Formula; Space group; Functional; Result
ZrRhPdZn intermetallic; F-43m, No. 216; r2SCAN; computed energy band gap 0.00 eV
YMgIr4 intermetallic; F-43m, No. 216; r2SCAN; "G-modulus 57.0 GPa; Young's modulus E 157 GPa; Poisson coefficient 0.38; crystallographic density Dx 14.3 g/cm3; bulk modulus B 211 GPa; universal anisotropy factor AU 2.0"
ScAl8 intermetallic; I4/mmm, No. 139; r2SCAN; "dNN(Al–Al) 2.80 Å; Sc–Al nearest-neighbor distance 2.90 Å"
gadolinium rhenium boride (GdReB4); Pbam, No. 55; r2SCAN; "occupation n_2p per B atom 2.5; occupied B 2p band center relative to the Fermi level -4.90 eV"